[Boltzmann equation in PET-OMAD (on a structure that the potential relaxed and DFT didn't)] Sc2TeS2 (space group Immm, no. 71), temperature: 300: average phonon thermal conductivity at room temperature from Boltzmann transport with an ML potential = 5.80 W/m-K, highest principal lattice thermal conductivity at room temperature from the Peierls–Boltzmann equation with a machine-learned force field = 6.70 W/m-K, MLIP-BTE phonon thermal conductivity at room temperature, minimised over all directions = 4.60 W/m-K, highest-to-lowest directional ratio of lattice thermal conductivity κl at room temperature obtained by solving the BTE with a machine learning potential (MLP) = 1.45, directionally averaged lattice thermal conductivity κL of the isotopically pure crystal at room temperature from the phonon BTE with an ML potential = 5.80 W/m-K, MLIP-BTE average phonon linewidth normalized by frequency at room temperature = 3.1 %
[r2SCAN meta-GGA] Ti2Mo (space group P6/mmm): heat of formation = 0.10 eV per atom
[r2SCAN meta-GGA] Co2Ni2BeB4 (space group Immm): volume = 8.1 Å^3/atom
[r2SCAN+rVV10] Sr3GeN (space group Pnma, no. 62): plasma frequency anisotropy ωp,max/ωp,mid = 8.4
[a fit to the RPA's screening (on r2SCAN's bands)] NaMgP (space group P4/nmm, no. 129): range-separation parameter = 1.11 Å⁻¹
[r2SCAN meta-GGA] LuCuSe2 (space group P3m1, no. 156): high-frequency dielectric constant = 8.56, lowest optical phonon frequency at Γ = 74 cm⁻¹, highest phonon frequency = 229 cm⁻¹
[r2SCAN+rVV10] LiMnSb (space group P63mc, no. 186): DOS effective mass of electrons mde = 1.30 m0, electron effective mass in the lightest direction = 0.60 m0, heaviest principal electron mass = 1.03 m0, energy separation to the next conduction band at the CBM = 0.15 eV, DOS effective mass md* for holes = 3.39 m0, minimum eigenvalue of the hole effective-mass tensor = 0.65 m0
[r2SCAN+rVV10] ordered K0.25Na1.75BeI4 (space group Pm, no. 6): volume = 35.8 Å^3/atom
[r2SCAN meta-GGA] LiSbN2 (space group R-3m, no. 166): mass per unit volume = 5.89 g/cm3, cohesive energy of the solid = 3.48 eV per atom
[r2SCAN meta-GGA] cubic perovskite CaCoH3: largest atomic magnetic moment = 1.41 μ_B, saturation magnetization = 0.00 T, FM stabilisation energy against the most favourable competing order = -329 meV per magnetic atom
[r2SCAN+rVV10] Ba2Al2I (space group P63/mmc, no. 194): net magnetic moment μ = 0.00 μ_B/atom
[PBE, from the optical spectrum] Cu5Sn (space group R32, no. 155), wavelength: 633, thickness: 10: conduction-electron plasma energy = 6.62 eV
[r2SCAN+rVV10] FeGa3As4 (space group P-4m2, no. 115): calculated band gap = 0.86 eV
[DFT (PBEsol)] LuYAu2 (space group Fm-3m, no. 225): mass per unit volume = 12.58 g/cm3, D(EF) = 0.55 per eV per atom
[r2SCAN meta-GGA] HfWC2 (space group P63/mmc): mass per unit volume = 14.35 g/cm3, cohesive energy of the solid = 8.00 eV per atom, D(EF) = 0.025 per eV per atom
[r2SCAN meta-GGA] Rh3PbSn2 (space group P6/mmm, no. 191): volume = 19.9 Å^3/atom
[r2SCAN+rVV10] Ga2Ti7O6 (space group C2/m, no. 12): net magnetic moment μ = 0.00 μ_B/atom
[r2SCAN+rVV10] KAgSe (space group P63/mmc): mass per unit volume = 4.73 g/cm3, E_hull (compound itself excluded from the hull) = -20 meV atom⁻¹, cohesive energy of the solid = 3.07 eV per atom; vs experimental value: KAgSe (PbFCl type, P4/nmm): density 4.84 g/cm³ (X-ray density, X-ray diffraction)
[r2SCAN meta-GGA] Y4Ag3Si (space group P4/mmm, no. 123): heat of formation = -0.42 eV per atom
[DFT (PBEsol)] germanium monophosphide (space group Fm-3m, no. 225), wavelength: 800, thickness: 10: lowest plasma energy ħω_p over all polarisations = 10.19 eV, reflectance at 800 nm = 77 %, quasi-static Q_LSPR (−ε1/ε2) at 800 nm = 0.15, perceptual lightness L* = 91, colour coordinate a* = 4, CIE 1976 colour parameter b* = 1
[r2SCAN meta-GGA] LiRh2P (space group Fm-3m, no. 225): volume = 11.7 Å^3/atom
[r2SCAN+rVV10] Janus SnSeS (space group P3m1, no. 156): mass per unit volume = 5.15 g/cm3, E_hull (compound itself excluded from the hull) = 14 meV atom⁻¹, cohesive energy of the solid = 3.55 eV per atom
[r2SCAN+rVV10] RbTaB6O12 (space group P213): net magnetic moment μ = 0.00 μ_B/atom
[HSE06 hybrid DFT] LiGe2SbTe4 (space group Cmmm, no. 65): calculated minimum direct energy gap = 0.48 eV